Holes in Ag2ZnSiTe4 (space group I-42m) was studied in HSE06+SOC, where its Seebeck coefficient (1e+18 cm⁻³ doping, 900 K) equals 457 μV/K, its Seebeck coefficient (1e+19 cm⁻³ doping, 900 K) equals 414 μV/K, its Seebeck coefficient (1e+20 cm⁻³ doping, 900 K) equals 244 μV/K and its Seebeck coefficient (1e+21 cm⁻³ doping, 900 K) equals 114 μV/K.

CuVO4 (space group Imma) was studied in HSE06+SOC, where its ratio of electrical conductivity to relaxation time at 900 K without doping equals 0.00014 ×10¹⁸ per Ω m s.

Within r2SCAN+rVV10, Ba2PCl (space group R-3m) is found to have a specific heat cv at 298 K of 0.283 J/(g K).

La4Zr3O12 (space group P1) was studied in r2SCAN (remark: without LO-TO splitting), where its ω_max(Γ) equals 681 cm^-1.

Holes in TiSn4O10 (space group P-1) was studied in HSE06+SOC, where its Seebeck coefficient (1e+18 cm⁻³ doping, 300 K) equals 546 μV/K, its Seebeck coefficient (1e+19 cm⁻³ doping, 300 K) equals 350 μV/K, its Seebeck coefficient (1e+20 cm⁻³ doping, 300 K) equals 165 μV/K and its Seebeck coefficient (1e+21 cm⁻³ doping, 300 K) equals 54 μV/K.

Within HSE06+SOC, conduction-band electrons in Al2GeS (space group I-42d) is found to have a Seebeck coefficient (1e+18 cm⁻³ doping, 600 K) of -524 μV/K, a Seebeck coefficient (1e+19 cm⁻³ doping, 600 K) of -329 μV/K, a Seebeck coefficient (1e+20 cm⁻³ doping, 600 K) of -157 μV/K and a Seebeck coefficient (1e+21 cm⁻³ doping, 600 K) of -51 μV/K.

Within r2SCAN+rVV10 and r2SCAN, α-BeCl2 (space group Ibam) is found to have an electron Fröhlich parameter αe of 1.06, a polaron binding energy E_pol (electron) of 83 meV, a polaronic electron mass of 0.75 mₑ, a Fröhlich polaron coupling constant for holes of 2.61, a binding energy E_pol of a hole polaron of 209 meV and a hole effective mass including the polaron correction of 7.1 mₑ.

Holes in Li(NH3)B3H8 (space group Cc) was studied in r2SCAN+SOC (remark: The holes are so heavy that they may hop rather than move in bands, which the calculation assumes), where its Seebeck coefficient (1e+18 cm⁻³ doping, 900 K) equals 830 μV/K, its Seebeck coefficient (1e+19 cm⁻³ doping, 900 K) equals 632 μV/K, its Seebeck coefficient (1e+20 cm⁻³ doping, 900 K) equals 434 μV/K and its Seebeck coefficient (1e+21 cm⁻³ doping, 900 K) equals 235 μV/K.